With r²SCAN on r²SCAN+rVV10 geometries, we obtain for a substrate-free Hf₀.₅Zr₀.₅O₂ film with a thickness of 6 cation layers, cut parallel to the (001) plane of the polar Pca21 crystal (polar axis c, Hf and Zr in alternate planes, with 4 H2O taken up on each face per 26 Å² cell, faces named by its polarization as cut) (remark: not checked against measurements; the film left that phase as it relaxed, and what it became depends on the search; some molecules are loosely bound and turn easily; sensitive to the arrangement of H) a vacuum level offset ΔE_vac (positive polar face minus negative polar face) of 0.01 eV.
With LDA on r²SCAN+rVV10 geometries, we obtain for a substrate-free HfO₂ film with a thickness of 5 cation layers, cut parallel to the (111) plane of the polar Pca21 crystal (polar axis c, with 3 HCl taken up on each face per 45 Å² cell) (remark: not checked against measurements; sensitive to the arrangement of H) a vacuum level offset ΔE_vac (positive polar face minus negative polar face) of -1.50 eV.